HfNbSb [No. 59] was studied in r2SCAN meta-GGA, where its calculated E<sub>g</sub> (with SOC) equals 0.00 eV. Within HSE06 hybrid DFT, LaYSbAs [No. 160] is found to have a calculated E<sub>g</sub> (with SOC) of 0.00 eV. CsLiCrTe<sub>3</sub> [No. 11] was studied in r²SCAN+rVV10, where its calculated E<sub>g</sub> (with SOC) equals 0.00 eV. Ni<sub>2</sub>RhPt [No. 119] was studied in r2SCAN meta-GGA, where its calculated E<sub>g</sub> (with SOC) equals 0.00 eV. Within r2SCAN meta-GGA, SrAu<sub>3</sub>Al<sub>2</sub> [No. 63] is found to have a calculated E<sub>g</sub> (with SOC) of 0.00 eV. Within HSE06 hybrid DFT, HfPtGe [Pnma] is found to have a calculated E<sub>g</sub> (with SOC) of 0.00 eV. Cs2HgGaI3 [Immm] was studied in r²SCAN+rVV10, where its calculated E<sub>g</sub> (with SOC) equals 0.00 eV. Within r2SCAN meta-GGA, LaMg<sub>4</sub>Sn<sub>2</sub> [No. 136] is found to have a calculated E<sub>g</sub> (with SOC) of 0.00 eV. Within r2SCAN meta-GGA, Hf2Ta3Ga4 [P21/c] is found to have a calculated E<sub>g</sub> (with SOC) of 0.00 eV. Within r2SCAN meta-GGA, ZrIrB<sub>4</sub> [No. 55] is found to have a calculated E<sub>g</sub> (with SOC) of 0.00 eV. LaScSb [No. 129] was studied in r²SCAN+rVV10, where its calculated E<sub>g</sub> (with SOC) equals 0.00 eV. La<sub>2</sub>Pt<sub>4</sub>Ga<sub>3</sub>Sn [No. 115] was studied in r2SCAN meta-GGA, where its calculated E<sub>g</sub> (with SOC) equals 0.00 eV. HfNiRuGa [No. 216] was studied in r2SCAN meta-GGA, where its calculated E<sub>g</sub> (with SOC) equals 0.00 eV. Within HSE06 hybrid DFT, Ca<sub>5</sub>Bi<sub>3</sub>O [No. 140] is found to have a calculated E<sub>g</sub> (with SOC) of 0.00 eV. Within HSE06 hybrid DFT, BiSbAs<sub>2</sub> [No. 6] is found to have a calculated E<sub>g</sub> (with SOC) of 0.00 eV. Within r2SCAN meta-GGA, TbPt2Ge2 [P4/nmm] (remark: 4f levels left out) is found to have a calculated E<sub>g</sub> (with SOC) of 0.00 eV. Within HSE06 hybrid DFT, BaGe<sub>2</sub>Te<sub>4</sub> [No. 87] is found to have a calculated E<sub>g</sub> (with SOC) of 0.00 eV. Within r2SCAN meta-GGA, MgNiPt<sub>6</sub> [No. 123] is found to have a calculated E<sub>g</sub> (with SOC) of 0.00 eV. Within r²SCAN+rVV10, TlOs<sub>2</sub>O<sub>2</sub>Cl<sub>6</sub> [No. 12] is found to have a calculated E<sub>g</sub> (with SOC) of 0.00 eV. Hf<sub>3</sub>Ga<sub>5</sub> [No. 63] was studied in r2SCAN meta-GGA, where its calculated E<sub>g</sub> (with SOC) equals 0.00 eV. Within r2SCAN meta-GGA, Sc<sub>6</sub>MgSb<sub>2</sub> [No. 189] is found to have a calculated E<sub>g</sub> (with SOC) of 0.00 eV. Within r2SCAN meta-GGA, NbMoRhIr [No. 47] is found to have a calculated E<sub>g</sub> (with SOC) of 0.00 eV. Sr<sub>3</sub>Au<sub>4</sub>In<sub>2</sub> [No. 12] was studied in r2SCAN meta-GGA, where its calculated E<sub>g</sub> (with SOC) equals 0.00 eV. Ba<sub>5</sub>Hg [No. 12] was studied in r2SCAN meta-GGA, where its calculated E<sub>g</sub> (with SOC) equals 0.00 eV.